DFT results

N-type carriers in CuNb3O8 (P21/c) was studied in r2SCAN with spin–orbit coupling (remark: The undoped crystal's own electrons and holes change the coefficient by 10 μV/K or more up to 10¹⁸ per cm³ at 600 K and up to 10²⁰ at 900 K, and the second set's often at heavier doping and lower temperature too. Those values hang on the gap, and on giving electrons and holes the same relaxation time. r2SCAN usually makes a gap too narrow. HSE06 gives these bands a gap of 1.76 eV; The electrons are so heavy that they may hop rather than move in bands, which the calculation assumes), where its 900 K Seebeck coefficient when doped to 1e+18 carriers per cubic centimeter equals -203 μV/K, its 900 K Seebeck coefficient when doped to 1e+19 carriers per cubic centimeter equals -307 μV/K, its 900 K Seebeck coefficient when doped to 1e+20 carriers per cubic centimeter equals -406 μV/K and its 900 K Seebeck coefficient when doped to 1e+21 carriers per cubic centimeter equals -224 μV/K.
Mobile holes (h⁺) in Sb2OTe2 (C2/m) was studied in HSE06 with spin–orbit coupling, where its 900 K Seebeck coefficient when doped to 1e+18 carriers per cubic centimeter equals -125 μV/K, its 900 K Seebeck coefficient when doped to 1e+19 carriers per cubic centimeter equals -76 μV/K, its 900 K Seebeck coefficient when doped to 1e+20 carriers per cubic centimeter equals 207 μV/K and its 900 K Seebeck coefficient when doped to 1e+21 carriers per cubic centimeter equals 102 μV/K.
Mobile holes (h⁺) in La2BiO5 (P21/c) was studied in HSE06 with spin–orbit coupling, where its 900 K Seebeck coefficient when doped to 1e+18 carriers per cubic centimeter equals -5 μV/K, its 900 K Seebeck coefficient when doped to 1e+19 carriers per cubic centimeter equals 0 μV/K, its 900 K Seebeck coefficient when doped to 1e+20 carriers per cubic centimeter equals 46 μV/K and its 900 K Seebeck coefficient when doped to 1e+21 carriers per cubic centimeter equals 73 μV/K.
Within r2SCAN with spin–orbit coupling, mobile holes (h⁺) in Y3TaO7 (P-1) is found to have a 900 K Seebeck coefficient when doped to 1e+18 carriers per cubic centimeter of 826 μV/K, a 900 K Seebeck coefficient when doped to 1e+19 carriers per cubic centimeter of 628 μV/K, a 900 K Seebeck coefficient when doped to 1e+20 carriers per cubic centimeter of 430 μV/K and a 900 K Seebeck coefficient when doped to 1e+21 carriers per cubic centimeter of 234 μV/K.
Within HSE06 with spin–orbit coupling, holes in KHCO3 (P21/c) (remark: The holes are so heavy that they may hop rather than move in bands, which the calculation assumes) is found to have a 900 K Seebeck coefficient when doped to 1e+18 carriers per cubic centimeter of 799 μV/K, a 900 K Seebeck coefficient when doped to 1e+19 carriers per cubic centimeter of 601 μV/K, a 900 K Seebeck coefficient when doped to 1e+20 carriers per cubic centimeter of 402 μV/K and a 900 K Seebeck coefficient when doped to 1e+21 carriers per cubic centimeter of 201 μV/K.
Mobile holes (h⁺) in ZnGe2F6 (C2/c) was studied in HSE06 with spin–orbit coupling, where its 900 K Seebeck coefficient when doped to 1e+18 carriers per cubic centimeter equals 715 μV/K, its 900 K Seebeck coefficient when doped to 1e+19 carriers per cubic centimeter equals 517 μV/K, its 900 K Seebeck coefficient when doped to 1e+20 carriers per cubic centimeter equals 320 μV/K and its 900 K Seebeck coefficient when doped to 1e+21 carriers per cubic centimeter equals 136 μV/K.
Within r2SCAN with spin–orbit coupling, n-type carriers in MgSiF6 (magnesium hexafluorosilicate) (R-3) is found to have a 900 K Seebeck coefficient when doped to 1e+18 carriers per cubic centimeter of -563 μV/K, a 900 K Seebeck coefficient when doped to 1e+19 carriers per cubic centimeter of -366 μV/K and a 900 K Seebeck coefficient when doped to 1e+20 carriers per cubic centimeter of -179 μV/K.
Electrons in ZnTe (P63mc) was studied in HSE06 with spin–orbit coupling, where its 900 K Seebeck coefficient when doped to 1e+18 carriers per cubic centimeter equals -421 μV/K, its 900 K Seebeck coefficient when doped to 1e+19 carriers per cubic centimeter equals -247 μV/K and its 900 K Seebeck coefficient when doped to 1e+20 carriers per cubic centimeter equals -171 μV/K.
Mobile holes (h⁺) in SrAu2F8 (I422) was studied in HSE06 with spin–orbit coupling (remark: The holes are so heavy that they may hop rather than move in bands, which the calculation assumes), where its 900 K Seebeck coefficient when doped to 1e+18 carriers per cubic centimeter equals 870 μV/K, its 900 K Seebeck coefficient when doped to 1e+19 carriers per cubic centimeter equals 671 μV/K, its 900 K Seebeck coefficient when doped to 1e+20 carriers per cubic centimeter equals 473 μV/K and its 900 K Seebeck coefficient when doped to 1e+21 carriers per cubic centimeter equals 272 μV/K.
Mobile holes (h⁺) in AuInSnS3 (Cmcm) was studied in r2SCAN with spin–orbit coupling (remark: The undoped crystal's own electrons and holes change the coefficient by 10 μV/K or more up to 10¹⁸ per cm³ at 900 K, and the second set's often at heavier doping and lower temperature too. Those values hang on the gap, and on giving electrons and holes the same relaxation time. r2SCAN usually makes a gap too narrow. HSE06 gives these bands a gap of 1.26 eV), where its 900 K Seebeck coefficient when doped to 1e+18 carriers per cubic centimeter equals 407 μV/K, its 900 K Seebeck coefficient when doped to 1e+19 carriers per cubic centimeter equals 416 μV/K, its 900 K Seebeck coefficient when doped to 1e+20 carriers per cubic centimeter equals 229 μV/K and its 900 K Seebeck coefficient when doped to 1e+21 carriers per cubic centimeter equals 96 μV/K.
N-type carriers in Ag2ZnAlF7 (Imma) was studied in HSE06 with spin–orbit coupling, where its 900 K Seebeck coefficient when doped to 1e+18 carriers per cubic centimeter equals -558 μV/K, its 900 K Seebeck coefficient when doped to 1e+19 carriers per cubic centimeter equals -361 μV/K and its 900 K Seebeck coefficient when doped to 1e+20 carriers per cubic centimeter equals -175 μV/K.
Within r2SCAN with spin–orbit coupling, n-type carriers in La3BiTe3 (R-3) (remark: The undoped crystal's own electrons and holes change the coefficient by 10 μV/K or more up to 10¹⁹ per cm³ at 600 K and up to 10²⁰ at 900 K, and the second set's often at heavier doping and lower temperature too. Those values hang on the gap, and on giving electrons and holes the same relaxation time. r2SCAN usually makes a gap too narrow. HSE06 gives these bands a gap of 0.49 eV) is found to have a 900 K Seebeck coefficient when doped to 1e+18 carriers per cubic centimeter of -91 μV/K, a 900 K Seebeck coefficient when doped to 1e+19 carriers per cubic centimeter of -158 μV/K, a 900 K Seebeck coefficient when doped to 1e+20 carriers per cubic centimeter of -231 μV/K and a 900 K Seebeck coefficient when doped to 1e+21 carriers per cubic centimeter of -92 μV/K.
Within r2SCAN with spin–orbit coupling, holes in CaLa2PdO6 (P21/c) is found to have a 900 K Seebeck coefficient when doped to 1e+18 carriers per cubic centimeter of 832 μV/K, a 900 K Seebeck coefficient when doped to 1e+19 carriers per cubic centimeter of 634 μV/K, a 900 K Seebeck coefficient when doped to 1e+20 carriers per cubic centimeter of 435 μV/K and a 900 K Seebeck coefficient when doped to 1e+21 carriers per cubic centimeter of 238 μV/K.
Within HSE06 with spin–orbit coupling, electrons in MgZnO2 (P3m1) is found to have a 900 K Seebeck coefficient when doped to 1e+18 carriers per cubic centimeter of -486 μV/K, a 900 K Seebeck coefficient when doped to 1e+19 carriers per cubic centimeter of -290 μV/K and a 900 K Seebeck coefficient when doped to 1e+20 carriers per cubic centimeter of -120 μV/K.
N-type carriers in stannite-type CZTS was studied in r2SCAN with spin–orbit coupling (remark: The undoped crystal's own electrons and holes change the coefficient by 10 μV/K or more up to 10¹⁸ per cm³ at 600 K and up to 10¹⁹ at 900 K, and the second set's often at heavier doping and lower temperature too. Those values hang on the gap, and on giving electrons and holes the same relaxation time. r2SCAN usually makes a gap too narrow. HSE06 gives these bands a gap of 1.16 eV), where its 900 K Seebeck coefficient when doped to 1e+18 carriers per cubic centimeter equals -127 μV/K, its 900 K Seebeck coefficient when doped to 1e+19 carriers per cubic centimeter equals -179 μV/K and its 900 K Seebeck coefficient when doped to 1e+20 carriers per cubic centimeter equals -139 μV/K.
N-type carriers in Na3RhH6 (Pnma) was studied in r2SCAN with spin–orbit coupling, where its 900 K Seebeck coefficient when doped to 1e+18 carriers per cubic centimeter equals -652 μV/K, its 900 K Seebeck coefficient when doped to 1e+19 carriers per cubic centimeter equals -454 μV/K, its 900 K Seebeck coefficient when doped to 1e+20 carriers per cubic centimeter equals -261 μV/K and its 900 K Seebeck coefficient when doped to 1e+21 carriers per cubic centimeter equals -94 μV/K.